[r²SCAN+rVV10] a shorted capacitor of polar (Pca21) Hf0.5Zr0.5O2 (001) between Ti-ended TiN(111) electrodes, 8 cation planes thick, ordered alloy, rock-salt TiN strained to fit the film, abrupt single-domain model, polarization counted from cubic fluorite, with V in place of all the outermost cations and 1/2 O added for each outermost cation at its top interface, polarized toward the top interface, planes counted from the interface that the polarization points away from (remark: not checked against measurements): out-of-plane polar cation-anion offset in cation plane 8 = 0.12 Å